At the ωB97X level, B1 magnesium selenide shows a computed bandgap of 7.13 eV. Measurements on MgSe (zinc blende, F-43m) find a band gap of 4.05 eV (300 K). According to r2SCAN+SOC, a substitutional Zr impurity at the W site in WRh3 [P63/mmc] (1 of 6 replaced) (remark: doubtful: it includes the strain energy of another functional's geometry) has a ΔE_sub of -1.98 eV. According to PET-OMat-S (machine-learned potential), TaV2Fe3 [P4/mmm] has a Voigt–Reuss–Hill shear modulus of 88.50 GPa, an E_Hill of 233.2 GPa, an elastic constant C11 of 362.1 GPa, an elastic constant C12 of 134.0 GPa, an elastic constant C13 of 138.0 GPa and an elastic constant C33 of 373.7 GPa. According to DFT-r2SCAN, a neutral interstitial C atom in Ti2ZnAl [P4/mmm] (32-atom cell, μ_i = μ_i(pure element)) has a defect formation energy of -0.83 eV.